Computed values

r²SCAN gives monoclinic In3Ga2N2Sb3 [C2] a nearest-neighbor distance averaged over N atoms of 1.952 angstrom.
r²SCAN predicts that monoclinic Pd2As3N [P21] has a nearest-neighbor distance averaged over N atoms of 1.837 angstrom and a nearest-neighbor distance averaged over As atoms of 2.171 angstrom.